Simulation summary

[optB88-vdW//r²SCAN+rVV10] amorphous SiO2 surface bearing 4.1 OH groups per nm², bis(ethylcyclopentadienyl)ruthenium adsorbed on a full inhibitor layer of (diethylamino)trimethylsilane (bound by SiMe3(NEt2) + H* → SiC3H9* + C4H11N; 2.8 per nm²), 1.45 nm² cell (remark: not checked against measurements; one patch of a glass that a learned potential made; the slab has a lower form): molecular adsorption energy (negative if bound) = -0.86 eV